Calculated properties

Na<sub>2</sub>BeSe<sub>2</sub> in Ibam, no. 72 by r²SCAN shifted to the HSE06 gap -> n(0) 2.11, high-frequency dielectric constant 4.47, index of refraction at 589 nm 2.20, long-wavelength refractive-index anisotropy 0.070, birefringence at a wavelength of 589 nm 0.079, Abbe no. 18